DFT results

We ran r2SCAN shifted to the HSE06 gap on Rb3La2NdO6 (C2/m, No. 12) and found that its static index of refraction (electronic only) is 1.85, its optical dielectric constant is 3.43, its n at 589 nm is 1.89, its optical birefringence (λ → ∞) is 0.082, its birefringence at 589 nm is 0.089 and its Abbe number Vd is 36. We ran r²SCAN on Ra2YO3Cl (P4/nmm, No. 129) and found that its number of 4d electrons per yttrium atom in filled states is 1.4, its centroid of the occupied Y 4d PDOS (E_VBM = 0) is -1.53 eV, its number of 2p electrons per oxygen atom in filled states is 5.2, its centroid of the occupied O 2p PDOS (E_VBM = 0) is -0.88 eV, its number of 3p electrons per chlorine atom in filled states is 5.7 and its centroid of the occupied Cl 3p PDOS (E_VBM = 0) is -2.68 eV. We ran r²SCAN on Cu2Nb8O21 (C2/m) and found that its electron effective mass is 2.10 mₑ. When BaAuPuS3 (Cmcm, No. 63) is calculated with r²SCAN, the formation energy from the elements is -1.74 eV/atom. We ran r2SCAN shifted to the HSE06 gap on Bi2GeO5 (Cmc21, No. 36) and found that its static index of refraction (electronic only) is 2.16, its optical dielectric constant is 4.65, its n at 589 nm is 2.22, its optical birefringence (λ → ∞) is 0.046, its birefringence at 589 nm is 0.051 and its Abbe number Vd is 25. We ran r2SCAN+U on Ca2TaVO6 (P-1, No. 2) and found that its me* (DOS) is 14 mₑ, its effective density of states for electrons at T = 300 K is 1.3e+21 per cm³, its energy separation to the next conduction band of the same spin is 0.01 eV, its hole mass is 3.4 mₑ, its density of states effective mass of holes is 11 mₑ and its valence-band effective DOS at 300 K is 8.9e+20 per cm³. We ran r2SCAN+U on KAg2UCl8 (P-1, No. 2) and found that its me* (DOS) is 4.5 mₑ, its effective density of states for electrons at T = 300 K is 2.4e+20 per cm³, its energy separation to the next conduction band of the same spin is 0.01 eV, its ΔE from CBM to opposite-spin CBM is 0.53 eV, its hole mass is 4.5 mₑ and its density of states effective mass of holes is 5.0 mₑ. We ran r²SCAN on Na3Ag3CdCl8 (R-3m, No. 166) and found that its calculated electronic band gap is 3.17 eV. When MoCrMnGa (F-43m, No. 216) is calculated with r²SCAN, the magnetization is 1.04 T and the spin polarization P at the Fermi energy is 46 %. When K2LiSrBr5 (Cmc21, No. 36) is calculated with r2SCAN+rVV10, the me* (DOS) is 0.39 mₑ, the effective density of states for electrons at T = 300 K is 6.2e+18 per cm³, the energy difference between the first and second conduction bands is 0.05 eV, the hole mass is 3.6 mₑ, the density of states effective mass of holes is 3.8 mₑ and the valence-band effective DOS at 300 K is 1.8e+20 per cm³. When HfAuIn2 (P4/mmm, No. 123) is calculated with r²SCAN, the CIELAB lightness L* is 80, the CIELAB a* is 0.00, the CIE 1976 b* coordinate is 1 and the C*ab is 1. When Ti3Au4Al2 (P-3m1, No. 164) is calculated with r²SCAN, the d ln μ/d ln V of the magnetic moment μ is 1.24 and the hydrostatic bulk modulus is 144 GPa. When Au2SiBi (R-3m, No. 166) is calculated with r²SCAN, the shear modulus of elasticity is 21.0 GPa, the elastic modulus (E) is 58.9 GPa, the Poisson's ratio ν is 0.40, the mass density is 12.4 g/cm^3, the hydrostatic bulk modulus is 99.7 GPa and the universal anisotropy index (5G_V/GR + KV/KR − 6) is 9.1. When Ce2Br3Cl2 (C2/m) is calculated with r2SCAN+U, the formation energy from the elements is -2.35 eV/atom. When TaNb2Ir (P42/mmc, No. 131) is calculated with r²SCAN, the unscreened plasma frequency is 4.04 eV, the √⟨v_F²⟩ is 4.86 ×10⁵ m/s, the bulk resistivity × electron mean free path is 15.4 ×10⁻¹⁶ Ω m², the minimum plasma frequency is 4.03 eV, the ħω_p (max) is 4.05 eV and the ρ0λ along the best axis is 15.1 ×10⁻¹⁶ Ω m². We ran r2SCAN+U+rVV10 shifted to the HSE06 gap on TlFe2Cl8 (C2/m, No. 12) and found that its static index of refraction (electronic only) is 2.14, its optical dielectric constant is 4.59, its n at 589 nm is 2.83, its optical birefringence (λ → ∞) is 0.379, its birefringence at 589 nm is 1.358 and its optical absorption edge at 1 μm⁻¹ (direct transitions only) is 1.14 eV.